First-principles data

(2×1)-reconstructed Si(100) with one Cl on every dimer atom after Cl→F exchange of 6.8 per nm², 1.18 nm² cell; r2SCAN+rVV10; number of broken back bonds in the cell 0.0
initially clean α-Al2O3(0001) after 1:2 replacement of oxygen by chlorine (2.9 O nm⁻² replaced), 1.37 nm² cell; r2SCAN+rVV10; number of broken back bonds in the cell 0.0
a rearranged form of amorphous SiO2 with OH, after adsorbing 0.7 HF per nm², 1.45 nm² cell; r2SCAN+rVV10 (remark: a rebuilt layer, which a real surface needn't reach; one patch of a glass that a learned potential made); number of broken back bonds in the cell 2
amorphous HfO2 with 6.7 OH per nm², after adsorbing 0.8 HF per nm², 1.20 nm² cell; r2SCAN+rVV10 (remark: a rebuilt layer, which a real surface needn't reach; one patch of a glass that a learned potential made); number of broken back bonds in the cell 1
AlN(10-10), with one NH2 on each top Al and one H on each top N, after adsorbing 8.6 HCl per nm², 0.93 nm² cell; r2SCAN+rVV10; number of broken back bonds in the cell 0.0
β-Si3N4(0001) surface bearing 6.0 NH2 and 6.0 NH per nm², with 1.3 HCl per nm² adsorbed, 1.50 nm² cell; r2SCAN+rVV10; number of broken back bonds in the cell 0.0
H-covered InP(110) at a coverage of 5.4 H atoms/nm², starting from the clean surface, 1.47 nm² cell; r2SCAN+rVV10; number of broken back bonds in the cell 0.0
initially bare Ir(100), after adsorbing 27.2 H per nm², 1.18 nm² cell; r2SCAN+rVV10; number of broken back bonds in the cell 0.0